First-principles data

| Crystal | Space group | Case | Theory | Remark | Result |
|---|---|---|---|---|---|
| Be1 Se3 Te2 Zn4 | Imm2, no. 44 | - | DFT-PBEsol | without LO-TO splitting | highest zone-center phonon frequency 481 cm⁻¹ |
| Sr2Rh4AgSn3 | P-4m2 | neutral Sn-on-Rh antisite (site 1 of 3), 30-atom cell | DFT-r2SCAN | - | density of states within about 0.4 eV of the Fermi level 0.503 states/eV per atom |